According to DFT (PBE), SrRu2B2 (I4/mmm, No. 139) has a volume per atom of 17 Å³/atom. At the r2SCAN meta-GGA level, YMn2O4 (P-1) shows a net spin moment of 0.0 μ_B/atom. According to r2SCAN+rVV10, CsAgBr2 (Cmcm) has a D_calc of 5.02 g/cm^3 and an energy relative to competing phases of -5 meV atom⁻¹. At the DFT (PBE) level, Cs2Ni(CO3)2 (C2/m, No. 12) shows an E_form of -1.5 eV/atom. According to r2SCAN+rVV10, ZrSnSeS2 (Pnma) has an E_form of -1.3 eV/atom. At the DFT (PBE) level, CuBe3 (P-4m2, No. 115) shows a volume per atom of 9 Å³/atom. At the r2SCAN meta-GGA level, SrTa2O6 (P63/mcm) shows a D_calc of 6.94 g/cm^3, an energy relative to competing phases of 40 meV atom⁻¹ and an E_coh of 7.12 eV/atom. At the r2SCAN+U+rVV10 level, manganese(IV) oxyhydroxide (Cm, No. 8) shows a volume per atom of 8 Å³/atom. According to r2SCAN meta-GGA, SrCaHf2O6 (R3) has an E_form of -3.6 eV/atom. At the r2SCAN meta-GGA level, Mg2NI (I-42d, No. 122) shows a net spin moment of 0.0 μ_B/atom. According to r2SCAN meta-GGA, MnRhIr (Imm2) has a volume per atom of 14 Å³/atom. At the r2SCAN+rVV10 level, HoScS3 (R32, No. 155) shows an E_form of -2.3 eV/atom. At the HSE06 hybrid DFT level, Cs2KTaS4 (P213) shows an E_form of -1.4 eV/atom. According to r2SCAN meta-GGA, Cr2O4(OH)·H2O (P1, No. 1) has a volume per atom of 11 Å³/atom. According to r2SCAN+rVV10, Sc2ICl2 (C2/m, No. 12) has a D_calc of 3.71 g/cm^3, an energy relative to competing phases of 42 meV atom⁻¹ and an E_coh of 4.23 eV/atom. At the DFT (PBE) level, magnesium hydroxychloride (P63mc, No. 186) shows a net spin moment of 0.0 μ_B/atom. Experiment gives GaN (P63mc) a band gap of 3.39 eV (2H, 300 K). At the r2SCANh level, wurtzite GaN (P63mc) shows a computed bandgap of 3.1 eV. According to r2SCAN+U, Co2PtO5 (C2/c, No. 15) has an E_form of -0.9 eV/atom. According to r2SCAN+D4, gallium tribromide (I222, No. 23) has a lowest zone-centre optical mode frequency of 20 1/cm and a highest phonon frequency at Γ with the non-analytical term correction of 355 1/cm. At the r2SCAN meta-GGA level, CsYF3 (Pm-3m) (no spin) shows a volume per atom of 20 Å³/atom. According to r2SCAN+rVV10, BaSb2O4 (Pbcn, No. 60) has a D_calc of 6.05 g/cm^3. At the r2SCAN meta-GGA level, Sc2NbVC4 (Pmmn, No. 59) shows a D_calc of 5.20 g/cm^3, an E_coh of 6.85 eV/atom and an electronic density of states at the Fermi level N(E_F) of 0.20 per eV per atom. According to r2SCAN+U, Na5Mn6Pd12O36 (Cm, No. 8) (remark: the magnetic order is undecided) has a net spin moment of 0.0 μ_B/atom. At the PBEsol against the same mixture level, Cs3Ag2O4 (Cmcm, No. 63) (compare: mixture) shows a ΔE vs. competing-phase mixture (PBEsol) of -6 meV atom⁻¹. At the r2SCAN meta-GGA level, Ca2HgTeO6 (P21/c, No. 14) shows a D_calc of 6.33 g/cm^3, an energy relative to competing phases of 28 meV atom⁻¹ and an E_coh of 4.35 eV/atom. As measured, PbI2 (P-3m1) has a band gap of 2.3 eV. At the HSE06 hybrid DFT level, lead iodide (I-42d, No. 122) shows a computed bandgap of 2.8 eV. According to r2SCAN+rVV10, Te6BrCl2 (Cm, No. 8) has a net spin moment of 0.0 μ_B/atom. At the r2SCAN+rVV10 level, 1T'-tantalum ditelluride (spin-unpolarized) shows an E_form of -0.4 eV/atom. According to r2SCAN meta-GGA, CaLaIr4 (F-43m, No. 216) (spin-unpolarized) has a shear modulus G of 55 GPa and a Young modulus of 150 GPa. According to r2SCAN meta-GGA, SrRh2Pt3Si3 (Cmcm, No. 63) has an E_form of -0.9 eV/atom. According to DFT (PBEsol), half-Heusler LiInSn (F-43m, No. 216) has a net spin moment of 0.0 μ_B/atom. At the r2SCAN+rVV10 level, MnRh3S6 (P21) shows a computed bandgap of 0.0 eV.